Simulation summary

With r2SCAN+rVV10, we obtain for TcSCl3 (No. 1) a mean atomic volume of 24.9 A^3/atom.
With r2SCAN+U, we obtain for Ba3CeCr2O9 (C2) a mean atomic volume of 13.7 A^3/atom.